Simulation summary

r2SCAN+rVV10//rev-vdW-DF2 run on the reaction Mo(C2H5)F2* → MoF2* + C2H5* on Mo(110) (remark: this method puts whole depositions too far uphill) finished: reaction energy at infinite separation of the adsorbed species = -0.78 eV
HSE06-D3(BJ)//r2SCAN+rVV10 run on α-cristobalite SiO2(101) surface with 4.9 single silanols/nm², etch step (*O)TiF3 + HF(g) → *OH + TiF4(g) (HF breaking the last Ti-O back bond; once the site has reacted with 2 HF; Ti in place of the reacting Si atom; the site also has a dative bond to *OH), lateral cell size: 1.63 nm² finished: theoretical initial thin-slab band gap including surface states = 5.86 eV, HOMO level of the slab before the etch step (E_vac = 0) = -9.14 eV, lowest unoccupied orbital energy of the initial slab on the absolute vacuum scale = -3.28 eV, theoretical electronic band gap of the thin slab in the transition structure, with surface states included = 5.41 eV, theoretical E_LUMO − E_HOMO of the reacted thin slab (surface states counted, any gas product removed) = 7.47 eV, E_HOMO − E_vac of the slab (after the step, any gaseous product desorbed) = -8.82 eV
HSE06 ΔSCF on r2SCAN+rVV10 geometries run on bare, unpassivated (0001) surface of the α polymorph of Al2O3, F atom (bonded to C, and to Al of the surface) of intact adsorbed CF4, adsorbate coverage of 0.73 per nm² (remark: not checked against measurements) finished: F 1s core-level shift with respect to C-bound F in gaseous CF4 = -0.19 eV
r²SCAN run on glassy InGaZnO4, O atom (bonded to 2 In, 1 Ga and 1 Zn; 3.81 Å from the defect) at an O vacancy holding two H (charge +2; as one H on metal and a hydroxyl; the missing O was bonded to 1 In and 2 Ga; nearest metals Ga at 1.9 Å, Ga at 2.1 Å, In at 2.3 Å, Zn at 2.9 Å and Zn at 3.1 Å) (remark: not checked against measurements; a learned potential made the glass; includes a lasting rearrangement of the glass; without the cell's charged background, about 0.2 eV higher per unit of positive charge; with the core hole its sign may differ) finished: initial-state chemical shift of the O 1s binding energy from its mean in the defect-free film = 0.02 eV, initial-state O 1s core-level shift (CLS) from the same atom's binding energy in the pristine structure = 0.01 eV
r2SCAN on r2SCAN+rVV10 geometries run on surface-hydroxylated m-HfO2(-111) (2.3 OH_t and 2.3 OH_br per nm²), Hf atom (in C7H12HfNO; bonded to O, N and 5 C, and to 2 O of the surface) of the adsorbed product of the step O-Hf(C5H5)(NMe2)2* + H2O → O-Hf(C5H5)(NMe2)(OH)* + HNMe2 (earlier: HfCp(NMe2)3 binds at O-H and loses NMe2 as HNMe2), adsorbate coverage of 0.76 per nm² (remark: the product may have lower forms) finished: initial-state Bader charge of Hf (no core hole) = 2.40 e, Bader charge on core-ionised Hf, counting the hole's positive charge = 2.42 e, Bader electron gain ΔN of the adsorbate in response to core ionization (overestimates the transferred charge) = 0.38
r2SCAN on r2SCAN+rVV10 geometries run on bare Ru(0001) surface, C atom (in C2H5Ga; bonded to 2 H, C and Ga) of reacted GaEt3 (split into C2H5Ga (on Ru) and 2 × C2H5 (on Ru)), adsorbate coverage of 0.99 per nm² (remark: other products may be lower) finished: initial-state Bader charge of C (no core hole) = -0.33 e, Bader charge on core-ionised C, counting the hole's positive charge = -1.16 e, Bader electron gain ΔN of the adsorbate in response to core ionization (overestimates the transferred charge) = 0.84
r²SCAN run on Cu substituting for Si at the Σ7 (321)[-111] symmetric tilt grain boundary in diamond-cubic Si, q = 0, 1 solute atom per 1.66 nm² (remark: not checked against measurements) finished: segregation energy at the most stable site, relative to a substitutional site in bulk Si (negative = favorable segregation) = -1.28 eV
r2SCAN + T-matrix and Boltzmann transport run on cubic diamond (C), substitutional nickel dopant (Ni_C), defect charge +1, spin moment 1 μ_B, 1×10²⁰ defects per cm³, phonon-electron scattering not included (remark: this method missed its lab check on dopants that give free carriers; leaves out scattering by the defect's spin or reorientation; rough, as its spin state depends on the k-points; rough, as a distortion around the defect is nearly unstable) finished: 200 K lattice thermal conductivity = 226 W m⁻¹ K⁻¹, 400 K lattice thermal conductivity = 337 W m⁻¹ K⁻¹, 600 K lattice thermal conductivity = 339 W m⁻¹ K⁻¹
PBEsol on r2SCAN+rVV10 geometries run on bulk polar (Pca21) ZrO2, stress-free (remark: not checked against measurements) finished: optical permittivity normal to (111) = 5.53
HSE06 on r2SCAN+rVV10 geometries run on freestanding (110)-oriented monoclinic Hf0.5Zr0.5O2 (P21/c) thin film with a thickness of 8 cation layers, Hf and Zr ordered on alternating planes, unpassivated (remark: not checked against measurements; the k-mesh can miss a band edge) finished: ionisation energy I measured to the upper of the slab's two vacuum levels = 6.64 eV, ionisation energy I measured to the lower of the slab's two vacuum levels = 6.62 eV, electron affinity (EA) at the higher-vacuum-level face = 1.56 eV, EA (lower-vacuum-level face) = 1.53 eV, theoretical E_g (counting any surface states) = 5.09 eV